- BaSiC3 (P6/mmm): r2SCAN bulk modulus 105 GPa
- orthorhombic HoLiGe2Te4 (Pbam): r²SCAN+rVV10 formation energy -0.77 eV/atom
- cubic antiperovskite AuCa3N: PBEsol formation energy -0.78 eV/atom
- orthorhombic HfScTlSe4 (Pnma): r2SCAN calculated band gap 1.21 eV
- Co3Au2Al4 (I4/mmm), (001) surface, slab: large: r2SCAN adsorption energy of F by r2SCAN 0.76 eV
- triclinic BaCa2O6 (P-1): r2SCAN bulk modulus 84 GPa
- orthorhombic dicobalt germanide (Co2Ge) (Cmcm): r2SCAN largest atomic moment 1.53 μB, magnetisation 0.94 T, size of the spin polarisation at Fermi level 43 %, lead of parallel spins over the best other order 79.6 meV per magnetic atom
- AlVO4 (Cmcm), (011) surface: r2SCAN ionization energy 8.19 eV
- cubic Al2Mg3Si3O12 (Ia-3d), gap: HSE06, wavelength: 589, thickness: 500: an independent-particle absorption spectrum (r²SCAN, shifted to HSE06's gap) calculated height of the onset of absorption above the band gap 0.65 eV, refractive index at 589 nm 1.69, birefringence at 589 nm 0.000; vs expt.: refractive index 1.714 (garnet (pyrope), at 589 nm, pure synthetic)
- tetragonal In9CsAs8Te2 (I-4m2), (001) surface plane: r2SCAN surface energy 0.26 J/m2
- RuC2O2Cl2 (C2/c): r2SCAN volume 19.5 Å³/atom
- tetragonal SnRu4Ta2Ge (P4/mmm), (112) surface plane: r2SCAN work function 4.36 eV